Computed values

Formula; Symmetry; Theory; Remark; Formation energy [eV per atom]
Zr2Nb2CN3; R3m; TM; doubtful: it includes the strain energy of another functional's geometry; -1.4
Y2CI2; R-3m; r2SCAN+D3(BJ); -; -1.4
Hf2TiSnTe5S3; Pm; rev-vdW-DF2; -; -0.8
Ti10Ga6C; P-31m; r²SCAN; -; -0.6
YScC3N6; Cm; WC; doubtful: it includes the strain energy of another functional's geometry; -0.8
MgIr2; P63/mmc; GGA-PBEsol; -; -0.2
Cs2GeI4; I4/mmm; r2SCAN+SOC; doubtful: it includes the strain energy of another functional's geometry; -1.3
La4Ru4AlGa; C2; GGA-PBEsol; -; -0.4
Sc2InAlN4; P4/mmm; LDA; doubtful: it includes the strain energy of another functional's geometry; -1.5
Cd3S2Te; Imm2; GGA-PBEsol; -; -0.5
YInSe3; R3m; rev-vdW-DF2; doubtful: it includes the strain energy of another functional's geometry; -1.2
Y4Sc2O9; P21/c; GGA-PBEsol; -; -3.5